Compound & System & Method & Remark & Length of the newly formed F-Ga bond in the product [Å] & Length of the newly formed S-O bond in the product [Å] \\
\hline
bare beta-Ga$_2$O$_3$(010) & ligand transfer O* + SF4 → O-SF3* + F*, which hands F to a top Ga atom (originally bonded to 3 O), 1.37 nm² surface cell & r²SCAN+rVV10 & the surface is metastable, as it has a lower form & 1.95 & 1.77 \\